Simulation summary

third intermediate in the aqueous cleavage of the Hf-O bond of HfF3-OSi(OH)3 (a cluster model of a silicate of Hf) by HF2⁻, 3 further explicit waters, etchant at 1 mol/L, a path on which the metal first binds the new group; at this point: with the bond whole and a new group other than water on the metal; ωB97M-V/SMD//B3LYP-D4; Wiberg bond order between the central Hf and the leaving O 0.33; net atomic charge of the hafnium centre from intrinsic atomic orbitals 1.89 e; leaving O atom charge (IAO) -0.88 e